Computed values

According to GGA-PBEsol, Sr2SiO4 [I4/mmm, No. 139] has a directionally averaged hole effective mass (harmonic mean) of 1.147 mₑ, a Hill shear modulus of 85.52 GPa, a Young's modulus (Voigt–Reuss–Hill average) of 213.4 GPa, an elastic stiffness constant C11 of 233.9 GPa and an elastic stiffness constant C12 of 94.95 GPa.
According to DFT-LDA, InGa3Al3P7 [R3m, No. 160] has a directionally averaged hole effective mass (harmonic mean) of 0.316 mₑ.
According to r²SCAN, Ga4PAsSb2 [Pmm2, No. 25] has a directionally averaged hole effective mass (harmonic mean) of 0.100 mₑ.
According to GGA-PBEsol, CaPbSe2 [R-3m, No. 166] has a directionally averaged hole effective mass (harmonic mean) of 0.266 mₑ, a Hill shear modulus of 30.09 GPa, a Young's modulus (Voigt–Reuss–Hill average) of 75.83 GPa, an elastic stiffness constant C11 of 88.17 GPa and an elastic stiffness constant C12 of 27.38 GPa.